Q: What does r2SCAN give for SrTlBr3 (Pnma, no. 62)?
A: The volumetric mass density is 5.16 g/cm^3, the formation energy with respect to competing phases is 3 meV per atom and the cohesive energy is 3.43 eV/atom.

Task: estimate the r2SCAN result for UCo3C (Pm-3m).
Answer: volumetric mass density 11.39 g/cm^3, cohesive energy 5.35 eV/atom and DOS at E_F 1.291 per eV per atom

Task: estimate the r2SCAN result for Co4ScSi2 (P42/mnm, no. 136) (ISPIN = 1).
Answer: volumetric mass density 6.58 g/cm^3, cohesive energy 5.04 eV/atom and DOS at E_F 0.62 per eV per atom

Q: What does PBEsol give for CrBa2F6 (P-1, no. 2)?
A: The volumetric mass density is 5.32 g/cm^3.

Task: estimate the PBEsol result for MnPt2C4N4 (P-1, no. 2).
Answer: volumetric mass density 6.84 g/cm^3 and DOS at E_F 0.17 per eV per atom

Q: What does r2SCAN+rVV10 give for AlPt2KO6 (P-31m, no. 162)?
A: The volumetric mass density is 6.11 g/cm^3, the formation energy with respect to competing phases is 29 meV per atom and the cohesive energy is 4.95 eV/atom.

Q: What does r2SCAN give for Hf3Cu4Ge2 (P-62m)?
A: The volumetric mass density is 11.21 g/cm^3, the formation energy with respect to competing phases is -28 meV per atom, the cohesive energy is 5.18 eV/atom and the DOS at E_F is 0.32 per eV per atom.

Q: What does r2SCAN give for NaBaTa2O6 (Fm-3m)?
A: The volumetric mass density is 7.89 g/cm^3, the formation energy with respect to competing phases is 12 meV per atom, the cohesive energy is 6.64 eV/atom and the DOS at E_F is 0.17 per eV per atom.

Task: estimate the r2SCAN+rVV10 result for Ti6YCl16 (P2/m, no. 10).
Answer: volumetric mass density 2.95 g/cm^3, formation energy with respect to competing phases 25 meV per atom, cohesive energy 4.41 eV/atom and DOS at E_F 0.28 per eV per atom

Q: What does PBE give for BeYbSi (P63/mmc, no. 194)?
A: The volumetric mass density is 6.61 g/cm^3, the formation energy with respect to competing phases is 1 meV per atom, the cohesive energy is 3.78 eV/atom and the DOS at E_F is 1.06 per eV per atom.

Q: What does r2SCAN give for PtGdSi (Pnma, no. 62)?
A: The volumetric mass density is 11.07 g/cm^3, the formation energy with respect to competing phases is 19 meV per atom, the cohesive energy is 6.00 eV/atom and the DOS at E_F is 0.45 per eV per atom.

Task: estimate the r2SCAN+U result for Ba3Mo2O2(PO4)4 (P-1).
Answer: volumetric mass density 4.29 g/cm^3 and formation energy with respect to competing phases -6 meV per atom

Q: What does r2SCAN give for NaPd4Si4 (I422)?
A: The volumetric mass density is 5.93 g/cm^3, the formation energy with respect to competing phases is 18 meV per atom, the cohesive energy is 4.54 eV/atom and the DOS at E_F is 0.14 per eV per atom.

Task: estimate the r2SCAN+U result for FeVSiO4 (C2/c).
Answer: volumetric mass density 4.72 g/cm^3 and formation energy with respect to competing phases 56 meV per atom

In the lab, KSb4F13 (I-4) shows a density of 4.32 g/cm³ (measured density).
Q: What does r2SCAN+D3 give for KSb4F13 (I4/m, no. 87)?
A: The volumetric mass density is 4.61 g/cm^3 and the formation energy with respect to competing phases is 64 meV per atom.

Q: What does r2SCAN give for HfNi12Ga3 (P4/mmm)?
A: The volumetric mass density is 9.89 g/cm^3, the formation energy with respect to competing phases is 5 meV per atom, the cohesive energy is 4.75 eV/atom and the DOS at E_F is 0.56 per eV per atom.